Computed values

## tetragonal (P42/nmc) ZrO2 with Y on 6.25% of the cation sites and compensating vacancies on 1.56% of the O sites, clamped to the polar phase's (001) plane at +1% biaxial strain, in its own lowest orientation, one quasi-random Zr30Y2O63 cell
r2SCAN+rVV10 results
mean Born effective charge on Y atoms: 3.99 e
mean Born effective charge on Zr atoms: 5.37 e
mean Born effective charge on O atoms: -2.68 e

## tetragonal (P42/nmc) Hf0.5Zr0.5O2 with Y on 6.25% of the cation sites and compensating vacancies on 1.56% of the O sites, clamped to the polar phase's (111) plane at +2% biaxial strain, in its own lowest orientation, one quasi-random Hf15Zr15Y2O63 cell
r2SCAN+rVV10 results
remark: the tetragonal cell is distorted, and is tetragonal only on average
mean Born effective charge on Y atoms: 3.96 e
mean Born effective charge on Hf atoms: 5.18 e
mean Born effective charge on Zr atoms: 5.32 e
mean Born effective charge on O atoms: -2.63 e